DFT results

According to GGA-PBEsol, I substituting for Se in AgCu8Se6 (R-3) (1 in 12) (remark: doubtful: the cells may differ in a second way, such as a distortion that only some of them made, so their differences needn't come from the stated change) has a substitution energy of -0.1 eV.
According to HSE06, Co substituting for Zn in MgZnSn (Cmc21) (1 in 8) has a substitution energy of 0.7 eV.